Computed values

[r2SCAN meta-GGA] Pt3Ac in P63/mmc: density = 16.74 g/cm³, energy above competing phases = 23 meV/atom, cohesive energy = 6.11 eV/atom, states at Fermi level = 0.60 per eV per atom
[r²SCAN+rVV10] Nb4CuSi in P4/mcc: density = 7.99 g/cm³, energy above competing phases = 52 meV/atom, cohesive energy = 6.29 eV/atom, states at Fermi level = 0.84 per eV per atom
[r²SCAN+rVV10] LiIn2PSe2 in I-4m2: density = 4.59 g/cm³, energy above competing phases = 3 meV/atom, cohesive energy = 3.44 eV/atom
[HSEsol] Zn16Cd15HgSe32 in I-4m2: density = 5.66 g/cm³, energy above competing phases = 13 meV/atom
[r2SCAN meta-GGA] Ta4K3O12 in Im-3m: density = 6.83 g/cm³, energy above competing phases = 76 meV/atom, cohesive energy = 6.42 eV/atom, states at Fermi level = 0.30 per eV per atom
[r²SCAN+rVV10] Sr2GeSe4 in P21/m: density = 4.74 g/cm³, energy above competing phases = 13 meV/atom, cohesive energy = 4.17 eV/atom; vs experimental value: Sr2GeSe4 (orthorhombic, Ama2): density 4.66 g/cm³ (calculated from lattice parameters)
[r2SCAN meta-GGA] InScO3 in R-3: density = 5.65 g/cm³, energy above competing phases = 37 meV/atom, cohesive energy = 5.81 eV/atom
[HSE06+D3] VW17Se36 in P-6m2: density = 9.85 g/cm³, energy above competing phases = 18 meV/atom
[r2SCAN meta-GGA] Sr9Pb3O2 in P-3m1: density = 5.51 g/cm³, energy above competing phases = 46 meV/atom, cohesive energy = 3.46 eV/atom
[r2SCAN meta-GGA] Co3Ge5Si in C2/m: density = 6.46 g/cm³, energy above competing phases = 209 meV/atom, cohesive energy = 4.19 eV/atom, states at Fermi level = 0.30 per eV per atom
[HSE06 hybrid DFT] DyMoO4Br in P-1: density = 5.33 g/cm³, energy above competing phases = -8 meV/atom
[r2SCAN meta-GGA] SmThN2 in R-3m: density = 10.17 g/cm³, energy above competing phases = 6 meV/atom, states at Fermi level = 0.29 per eV per atom
[r2SCAN meta-GGA] KNdS2O8 in C2/m: density = 3.82 g/cm³, energy above competing phases = 8 meV/atom; vs experimental value: KNdS2O8 (triclinic, P-1): density 3.7 g/cm³ (pycnometry)
[HSEsol] Zn16Si16Sb31O in C2: density = 5.14 g/cm³, energy above competing phases = 95 meV/atom
[r2SCAN meta-GGA] CuLa3SiS7 in P63: density = 4.49 g/cm³, energy above competing phases = -54 meV/atom, cohesive energy = 5.31 eV/atom
[r²SCAN+rVV10] SnEr2I2 in R-3m: density = 6.88 g/cm³, energy above competing phases = -3 meV/atom
[r²SCAN+rVV10] Ba4Ge2Te5Se3 in P1: density = 5.32 g/cm³, energy above competing phases = 14 meV/atom, cohesive energy = 4.07 eV/atom
[r2SCAN meta-GGA] BaMgO2 in P3121: density = 4.74 g/cm³, energy above competing phases = 55 meV/atom, cohesive energy = 5.17 eV/atom
[r²SCAN+rVV10] VBaCsSe4 in P21/m: density = 4.64 g/cm³, energy above competing phases = -52 meV/atom, cohesive energy = 4.18 eV/atom
[r2SCAN meta-GGA] Zr8Cr8Ag7NaS32 in Fmm2: density = 4.22 g/cm³, energy above competing phases = 15 meV/atom, cohesive energy = 4.59 eV/atom
[r²SCAN+U] V2ScO6 in Cm: density = 3.99 g/cm³, energy above competing phases = 54 meV/atom
[r2SCAN meta-GGA] Mo2Nb3Ta2 in I4/mmm: density = 11.47 g/cm³, energy above competing phases = 14 meV/atom, cohesive energy = 6.74 eV/atom, states at Fermi level = 1.06 per eV per atom
[r2SCAN meta-GGA] GdRuO4 in C2/c: density = 7.27 g/cm³, energy above competing phases = 52 meV/atom, cohesive energy = 5.81 eV/atom
[r2SCAN meta-GGA] N2H8NaInF6 in Fm-3m: density = 3.04 g/cm³, energy above competing phases = 7 meV/atom, cohesive energy = 3.65 eV/atom
[r2SCAN meta-GGA] Sc3Te2S in Immm: density = 5.10 g/cm³, energy above competing phases = 91 meV/atom, cohesive energy = 4.79 eV/atom, states at Fermi level = 0.61 per eV per atom
[r2SCAN meta-GGA] WSrBa2O6 in C2/m: density = 6.73 g/cm³, energy above competing phases = -37 meV/atom, cohesive energy = 6.07 eV/atom
[r2SCAN meta-GGA] BiPt2Nd5 in I4/mcm: density = 9.54 g/cm³, energy above competing phases = 16 meV/atom, states at Fermi level = 0.80 per eV per atom
[r2SCAN meta-GGA] BiTi2Zr in Cmcm: density = 7.86 g/cm³, energy above competing phases = -47 meV/atom, cohesive energy = 4.65 eV/atom, states at Fermi level = 0.53 per eV per atom
[r2SCAN meta-GGA] Ga12MgY4 in Im-3m: density = 6.12 g/cm³, energy above competing phases = 46 meV/atom, cohesive energy = 3.61 eV/atom, states at Fermi level = 0.43 per eV per atom
[r²SCAN+U] IrCr7Nd8O24 in P-1: density = 7.45 g/cm³, energy above competing phases = 14 meV/atom
[r2SCAN meta-GGA] PdNi2Sc6 in Immm: density = 4.73 g/cm³, energy above competing phases = 21 meV/atom, cohesive energy = 4.60 eV/atom, states at Fermi level = 0.88 per eV per atom
[r2SCAN meta-GGA] Ni3Co2Th in Cmmm: density = 10.45 g/cm³, energy above competing phases = 18 meV/atom, cohesive energy = 5.13 eV/atom, states at Fermi level = 0.81 per eV per atom